crystal & symmetry & case & functional & remark & result & expt. \\
\hline
SiI2OCH(CH3)2* → CH3CH(CH3)O* + SiI2* on the Si-terminated C49-TiSi2(021) surface (a < c < b) & - & - & rev-vdW-DF2 & this method missed its lab check & forward barrier Ea,fwd, referenced to the adsorbed reactant 0.28 eV & - \\
a shorted capacitor of tetragonal (P4mm) PbTiO3 (001) between Pt(001) electrodes & - & 17 cation planes thick, ending in PbO, fcc Pt strained to fit the film, single domain, with Ba in place of all the outermost cations at its top interface, polarized toward the top interface, at the interface that the polarization points toward & r2SCAN+rVV10 & not checked against measurements & distance between the film's outermost cation plane and the first electrode plane 2.99 Å; interface-plane rumpling on the electrode side 0.03 Å; areal charge density σ of the nearer electrode half from Bader analysis -2.90 e/nm²; average Bader charge per O atom in the film's outermost O layer -1.24 e; maximum height of the film's O atoms above its outermost cation plane -0.50 Å & - \\
gas-phase dissociation Hf(MeCp)2Me → Hf(MeCp)Me + MeCp & - & - & ωB97M-V//ωB97X-D3(BJ) & not checked against measurements; spin-contaminated & bond dissociation energy at 0 K 4.68 eV & - \\
Mg-doped tetragonal (P42/nmc) ZrO2 with Mg on 6.25% of cation sites and compensating vacancies on 3.12% of O sites & - & epitaxial constraint: polar phase (111), biaxial strain -2%, orientation of lowest energy for this phase, 1 SQS, Zr30Mg2O62 & r2SCAN+rVV10 & - & Z*(Mg), mean 2.27 e; Z*(Zr), mean 5.36 e; Z*(O), mean -2.67 e & - \\
free-standing brookite TiO2 nanosheet with (001) faces and 6 cation layers & - & 2 O removed from each face of the 50 Å² slab cell with 2 F added for each one, indexed using cell edges of 9.2, 5.4 and 5.1 Å & r2SCAN+rVV10 & not checked against measurements; the k-mesh can miss a band edge & electron affinity from the bulk band edge for the surface with the higher vacuum level 5.51 eV; bulk-based EA of the surface with the lower E_vac 5.26 eV & - \\
gold (Au) & Fm-3m & - & r2SCAN+rVV10 & - & cohesion energy 3.82 eV/atom & cohesive energy 368.2 kJ/mol (enthalpy of atomisation) \\
AuAl & P21/m & interstitial Al, cell with β = 92° & PBEsol + transition-state theory with r2SCAN vibrations & the same calculation in r2SCAN missed its lab check on diffusion in compounds; a lower path may exist & log₁₀(D_def/(cm² s⁻¹)) at 300 °C across (100) -5.4 & - \\
Rh(111) (clean surface) & - & S atom (bonded to 2 O, and to 2 Rh of the surface) of intact adsorbed SO2, at a coverage of 1.01/nm² & PBEsol ΔSCF on r2SCAN+rVV10 geometries & - & S 2p3/2 core-level binding energy relative to EF (calibrated against one experimental peak) 164.94 eV & - \\
vapor-phase abstraction reaction of SnCl2 with hydrogen atoms producing SnCl and HCl & - & - & ωB97M-V//ωB97X-D3(BJ) & - & Eckart tunnelling factor κ at 100 °C for the highest TS 1; Eckart tunnelling factor κ at 200 °C for the highest TS 1; Eckart tunnelling factor κ at 300 °C for the highest TS 1; Eckart tunnelling factor κ at 400 °C for the highest TS 1 & - \\
bare Cu(111) slab & - & reaction Ru(tmm)(CO)3 → Ru(tmm)(CO)2* + CO* (Ru(tmm)(CO)3 = tricarbonyl(trimethylenemethane)ruthenium) at a full inhibitor layer of 2,2,6,6-tetramethyl-3,5-heptanedione (enol) (bound by Hthd → C11H19O2* + ½ H2; 1.3 per nm²), less one molecule per cell,, 1.48 nm² supercell & r2SCAN+rVV10 & not checked against measurements; the inhibitors move aside, over an unknown barrier & reaction energy from the separated reactants to the adsorbed products -1.75 eV & - \\
initially bare Al(111), after adsorbing 1.2 S per nm² & - & 0.83 nm² cell & r2SCAN+rVV10 & - & average Bader charge, before surface modification, on surface Al atoms that receive 1 added S 0.01 e; average Bader charge on surface Al atoms with 1 added S, after surface modification 0.57 e; pre-modification average Al–Al back-bond distance (bonds that remain unbroken) at surface Al sites that bind 1 added S 2.833 Å; mean bond distance from surface Al carrying 1 added S to its back-bonded Al neighbours, intact bonds, after modification 2.871 Å & - \\
amorphous InGaZnO4 generated with a cooling rate of 270 K/ps & - & Ga atom (bonded to 4 O at 1.80 to 1.86 Å), defect-free, melt-quenched sample 3 & LAK on r2SCAN geometries & such values missed their lab check; a learned potential made the glass & ⁷¹Ga QCC (C_Q) 12.1 MHz & - \\